| Crystal | Symmetry | System | Functional | Result |
|---|---|---|---|---|
| SrAg2Al5 | Immm, No. 71 | Mg-on-Ag substitution (MgAg), 1 in 8 | r2SCAN | mean density of states in a window of roughly ±0.4 eV centred on E_F 0.284 states/eV per atom |
| Ca3InNSb2 | Immm, No. 71 | - | PBEsol | mean density of states in a window of roughly ±0.4 eV centred on E_F 0.163 states/eV per atom |
| YFeC | P4_2/mmc, No. 131 | Sr-on-Y substitution (SrY), 1 in 8 | TM | mean density of states in a window of roughly ±0.4 eV centred on E_F 0.801 states/eV per atom; spin polarization near E_F -36.09 %; maximum site-projected spin moment 1.411 μ_B |
| Zr4GeP2 | P2_1/m, No. 11 | neutral H at an interstitial site (H(i)), 28-atom cell | optB88-vdW | mean density of states in a window of roughly ±0.4 eV centred on E_F 0.471 states/eV per atom |
| ZrTi5C6 | C2/m | - | r²SCAN+D3(BJ) | mean density of states in a window of roughly ±0.4 eV centred on E_F 0.139 states/eV per atom |
| Sc8Te | P-62m, No. 189 | - | EV93 | mean density of states in a window of roughly ±0.4 eV centred on E_F 1.113 states/eV per atom |
| MnFe2Ni | P4mm, No. 99 | - | BEEF-vdW | mean density of states in a window of roughly ±0.4 eV centred on E_F 1.344 states/eV per atom; spin polarization near E_F 11.06 %; maximum site-projected spin moment 2.098 μ_B |
| Cr3Si-type triniobium aluminide | - | Re-on-Nb substitution (ReNb), 1 in 24 | PBEsol | mean density of states in a window of roughly ±0.4 eV centred on E_F 1.190 states/eV per atom |
| RuCu3Al6 | P3m1 | neutral Cu vacancy (site 3 of 3), 40-atom cell | HSE06 | mean density of states in a window of roughly ±0.4 eV centred on E_F 0.192 states/eV per atom |
| nickel carbide (Ni3C) | R-3c, No. 167 | - | BLYP | mean density of states in a window of roughly ±0.4 eV centred on E_F 0.602 states/eV per atom |
| Au4CuSn3 | P-6m2, No. 187 | neutral Cu-on-Sn antisite defect (CuSn) (site 2 of 2), 32-atom cell | r²SCAN+SOC | mean density of states in a window of roughly ±0.4 eV centred on E_F 0.395 states/eV per atom |
| AuAg3In | R3m, No. 160 | Mg-on-In substitution (MgIn), 1 in 7 | PBEsol | mean density of states in a window of roughly ±0.4 eV centred on E_F 0.308 states/eV per atom |
| MgCo4Ga3 | R-3m | - | HSE06 | mean density of states in a window of roughly ±0.4 eV centred on E_F 0.199 states/eV per atom |
| Ir4Rh3 | Fmmm, No. 69 | - | PBEsol | mean density of states in a window of roughly ±0.4 eV centred on E_F 1.050 states/eV per atom |
| Ir5AuZn6 | Immm, No. 71 | neutral missing Ir atom (VIr) (site 1 of 3), 24-atom cell | r2SCAN | mean density of states in a window of roughly ±0.4 eV centred on E_F 0.488 states/eV per atom |
| hcp Ag | P63/mmc | Hf substituting for Ag, 1 in 36 | MS0 | mean density of states in a window of roughly ±0.4 eV centred on E_F 0.320 states/eV per atom |